crystal	symmetry	method	remark	formation energy from the elements [eV atom⁻¹]
F<sub>6</sub>GeHg	R-3	DFT-LDA	doubtful: it includes the strain energy of another functional's geometry	-2.29
ordered Hg<sub>0.5</sub>Zn<sub>0.5</sub>S<sub>0.25</sub>Te<sub>0.5</sub>Se<sub>0.25</sub>	Pm	PET-OMAD-S (machine-learned potential)	-	-0.32
Cu<sub>2</sub>Mo	P6/mmm	BEEF-vdW	-	0.28
GaMg<sub>2</sub>Ti	P4/mmm	rSCAN	-	-0.17